Calculated properties

r²SCAN+rVV10 predicts that the reaction O-H* + O-Sn(OH)3* → (O)2Sn(OH)2* + H2O (condensation; following O-H* + SnCl4 → O-SnCl3* + HCl and then O-SnCl3* + H2O → O-SnCl2(OH)* + HCl and then O-SnCl2(OH)* + H2O → O-SnCl(OH)2* + HCl and then O-SnCl(OH)2* + H2O → O-Sn(OH)3* + HCl; the grafted Sn is bonded to one O and one OH of the surface) on SiO2 (amorphous, OH coverage 4.1 nm⁻²) (1.45 nm² surface cell) (remark: one patch of a glass that a learned potential made) has a saddle-point distance R(H···O) of the bond formed in the reaction of 1.35 Å, a saddle-point distance R(Sn···O) of the bond formed in the reaction of 2.16 Å, a saddle-point distance R(O···H) of the bond broken in the reaction of 1.12 Å, a saddle-point distance R(Sn···O) of the bond broken in the reaction of 2.07 Å and a lower bound on the magnitude of the TS imaginary frequency of 612 1/cm.

r²SCAN+rVV10 gives the reaction O-Sn(OMe)3* + H2O → O-Sn(OH)(OMe)2* + MeOH (co-reactant's ligand exchange; following O-H* + Sn(OMe)4 → O-Sn(OMe)3* + MeOH; the grafted Sn is bonded to one O and one OH of the surface) on hydroxylated wz-ZnO(0001) with 5.6 bridging OH per nm² (surface cell area 1.08 nm²) (remark: the polar slab has an unscreened field) a R(H-O) in the transition-state geometry, new bond of 1.24 Å, a R(Sn-O) in the transition-state geometry, new bond of 2.18 Å, a R(O-H) in the transition-state geometry, bond broken of 1.21 Å, a R(Sn-O) in the transition-state geometry, bond broken of 2.16 Å and a lower bound on ν_imag at the transition state of 779 1/cm.